Calculated properties

| Crystal | Symmetry | System | measured | Method | Remark | Result |
|---|---|---|---|---|---|---|
| Pt2O2(SeO3) | P21/m | - | - | r²SCAN+rVV10 | - | volume 12.7 Å³ per atom |
| Mg₂Al₂O₅ | Imma, #74 | - | - | r2SCAN | - | formation energy -3.16 eV per atom |
| CaBr₂F₈ | P4/mcc, #124 | - | - | r²SCAN+rVV10 | - | formation energy -1.86 eV per atom |
| ScNb2Pd | P4mm | - | - | r2SCAN | - | formation energy -0.44 eV per atom |
| Hg₃BeS₄ | Pmn2₁, #31 | - | - | r2SCAN | - | volume 22.4 Å³ per atom |
| CrNbRuSe6 | P-1 | - | - | r²SCAN+rVV10 | the magnetic order is undecided | net magnetic moment 0.25 μB per atom |
| antiperovskite Mn₃PtN | - | - | - | r2SCAN | - | shear modulus 86 GPa; Young's modulus 215 GPa |
| Co₂NiGa₃ | P3̄m1, #164 | - | - | r2SCAN | - | net magnetic moment 0.31 μB per atom |
| Y2Ti3Ni | R-3m | - | - | r2SCAN | - | formation energy 0.07 eV per atom |
| Sr₄NiO₅ | Cmcm, #63 | - | - | r²SCAN+U | - | density 5.12 g/cm³; energy above competing phases 54 meV/atom |
| Ni4Pd | I4/m | - | - | r²SCAN+rVV10 | - | largest atomic moment 0.86 μB; magnetisation 0.70 T; size of the spin polarisation at Fermi level 75 %; lead of parallel spins over the best other order 62 meV per magnetic atom |
| Hg4CdTe5 | P3m1 | - | Hg0.8Cd0.2Te (alloy, F-43m): Young's modulus = 48.1 GPa (single crystal, (111) face, Bridgman-grown) | r²SCAN+rVV10 | - | shear modulus 13 GPa; Young's modulus 35 GPa |
| NiO2 | Pnnm | - | - | r²SCAN+U | - | formation energy -0.79 eV per atom |
| Hf8CrB18 | R-3m | double counting: fixed, bands: r2scan, kelvin: 600 | - | r²SCAN+DMFT at 600 K with a fixed double counting, paramagnetic | - | paramagnet's gap by DMFT 0.0 eV; lasting local moment by DMFT 1.27 μB; instantaneous local moment by DMFT 2.3 μB |
| Al(SCN)₃ | P3̄1m, #162 | - | - | r²SCAN+rVV10 | - | net magnetic moment 0.00 μB per atom |
| CuCoInO₄ | R3m, #160 | - | - | r²SCAN+U | - | volume 11.5 Å³ per atom |
| AuRuO₂ | Imm2, #44 | - | - | r2SCAN | - | largest atomic moment 0.81 μB; magnetisation 0.00 T; size of the spin polarisation at Fermi level 0.00 %; lead of parallel spins over the best other order -20 meV per magnetic atom |
| Ca3Mg2As2S2 | C2/m | - | - | r2SCAN | - | volume 23.2 Å³ per atom |
| CdBr₂ | I4₁/amd, #141 | no spin | CdBr2 (R-3m): density = 5.19 g/cm³ (298 K), cohesive energy = 2.27 eV per atom | r²SCAN+rVV10 | - | density 5.08 g/cm³; cohesive energy 2.41 eV/atom |
| (310) Ni₅N surface | I4/m, #87 | no spin | - | r2SCAN | - | surface energy 1.98 J/m² |
| Cu₁₅CoFe₂Sc₁₈O₃₉ | P6̄2m, #189 | - | - | r²SCAN+U | the magnetic order is undecided | net magnetic moment 0.03 μB per atom |
| MgAu | I41/amd | (112) surface | - | r2SCAN | - | surface energy 0.95 J/m² |
| Ti₅Mn₂In₃ | P4/mmm, #123 | - | - | r2SCAN | - | bulk modulus 93 GPa |
| Y4B | Cmcm | - | - | r2SCAN | - | largest atomic moment 0.05 μB; magnetisation 0.00 T; size of the spin polarisation at Fermi level 0.00 %; lead of parallel spins over the best other order -26 meV per magnetic atom |